DFT results

Task: estimate the r2SCAN+rVV10 result for a free-standing (101) film of 6 cation layers cut from anatase (I41/amd) TiO2 (2×1 cell, bare) (remark: not checked against measurements).
Answer: distance between cation planes 1 and 2, counting inward from the surface (average of top and bottom faces) 3.519 Å, distance between cation planes 2 and 3, counting inward from the surface (average of top and bottom faces) 3.498 Å and distance between cation planes 3 and 4, counting inward from the surface (average of top and bottom faces) 3.498 Å

Q: What does scalar-relativistic MP2 give for an isolated pair of neutral Fe and Ni atoms (lowest electronic state found, relative to the separate atoms) (remark: not checked against measurements; far from CCSD(T), as second order isn't enough)?
A: The interatomic potential at 1.1 Å is 35.68 eV, the interatomic potential at 1.2 Å is 19.78 eV and the interatomic potential at 1.3 Å is 11.93 eV.

Q: What does transition-state theory on HSE06-D3(BJ)//r2SCAN+rVV10 give for the reaction O-Si(nPr)(OMe)2* + H → O-Si(OMe)2* + C3H8 (ligand's removal by a hydrogen atom; following O-H* + Si(nPr)(OMe)3 → O-Si(nPr)(OMe)2* + MeOH; the grafted Si is bonded to one O of the surface) on hydroxylated α-cristobalite SiO2(101) with 4.9 single silanols per nm² (1.63 nm² surface cell) (remark: not checked against measurements)?
A: The common logarithm of the barrier-crossing frequency per free site, in s⁻¹, from the gas at 1 Torr and 100 °C is -12.9, the common logarithm of the barrier-crossing frequency per free site, in s⁻¹, from the gas at 1 Torr and 200 °C is -9.1, the common logarithm of the barrier-crossing frequency per free site, in s⁻¹, from the gas at 1 Torr and 300 °C is -6.5 and the common logarithm of the barrier-crossing frequency per free site, in s⁻¹, from the gas at 1 Torr and 400 °C is -4.8.

Task: estimate the harmonic transition-state theory on r2SCAN+rVV10//rev-vdW-DF2 result for SiCl3CH3(ads) → SiCl2CH3(ads) + Cl(ads) on the Ru(0001) surface (remark: the same calculation in rev-vdW-DF2 missed its lab check on barriers).
Answer: base-10 logarithm of the forward reaction rate constant in s⁻¹ at 200 °C 7.2, base-10 logarithm of the forward reaction rate constant in s⁻¹ at 300 °C 8.2, base-10 logarithm of the forward reaction rate constant in s⁻¹ at 400 °C 8.8, lg(k_rev/s⁻¹) at 300 °C, site-normalised, unit coverages -12.4 and log10 of the probability of reaction per surface impingement from the gas at 300 °C -0.8